[r2SCAN ΔSCF on HSE06 geometries] SiO2 layer on the (111) surface of silicon, Si atom (bonded to 4 Si at 2.31 to 2.54 Å; 2.5 Å from the defect's centre; 1.6 Å into the Si from the interface) at interstitial H (charge -1; 0.6 Å into the amorphous SiO2 from the interface) in a stack (remark: atoms' shifts narrowly missed their lab check; one small model of the interface; the frozen core made Si's shifts 12% too large in test molecules): ΔEB(Si 2p) referenced to the mean EB inside the Si without the defect = -1.30 eV